Simulation summary

1. intermetallic Ba$_{2}$ZnGa$_{3}$Al$_{4}$ in P$\bar{4}$m2: r²SCAN states at the Fermi level per eV per atom of its element (Ba 5d) 0.24, states at the Fermi level per eV per atom of its element (Zn 3d) 0.008, states at the Fermi level per eV per atom of its element (Ga 4s) 0.024, states at the Fermi level per eV per atom of its element (Ga 4p) 0.22, states at the Fermi level per eV per atom of its element (Al 3p) 0.20
2. RbHgMnCl$_{5}$ (rubidium mercury manganese chloride) in C2/c: r2SCAN+U+rVV10 net moment 0.00 μB/atom
3. SrU2S6 in P-31m: r2SCAN+rVV10 electrons per atom (filled shells, U 6d) 2.6, electrons per atom (filled shells, U 5f) 2.8, band centre from the valence band top (filled shells, U 5f) -0.90 eV, electrons per atom (filled shells, S 3p) 4.5, band centre from the valence band top (filled shells, S 3p) -1.95 eV
4. intermetallic Ca$_{5}$LaIn$_{3}$ in P6$_{3}$/mcm: r²SCAN electrons per atom (filled shells, In 5p) 3.3, band centre from the Fermi level (filled shells, In 5p) -0.99 eV
5. intermetallic MnRu$_{4}$Al$_{3}$ in P4/mmm: r²SCAN field gradient Vzz (Mn) 0.27 ×10²¹ V/m², field gradient's asymmetry (Mn) 0.50, quadrupole coupling size (Mn) 2.16 MHz, highest NQR line (Mn) 0.621 MHz, field gradient Vzz (Ru) 1.62 ×10²¹ V/m², field gradient's asymmetry (Ru) 0.76
6. potassium arsenide in P6$_{3}$/mmc: r2SCAN+rVV10 nearest neighbours (K–As) 3.32 Å
7. TiMnFeGe (titanium manganese iron germanide) in F$\bar{4}$3m: r²SCAN plasma frequency 3.09 eV, rms Fermi velocity 3.21 ×10⁵ m/s, resistivity times mean free path 17.8 ×10⁻¹⁶ Ω m², spin polarisation of current 28 %
8. Rb$_{4}$CaMn$_{3}$F$_{12}$ (rubidium calcium manganese fluoride) in Im$\bar{3}$m: r2SCAN+U largest spin moment within a sphere 4.23 μB